rSCAN run on Pt5SSe4Te5 (P3m1), +0.5% biaxial strain in the (0001) plane finished: density of electronic states g(E) within roughly 0.4 eV on either side of the Fermi level = 0.341 states/eV per atom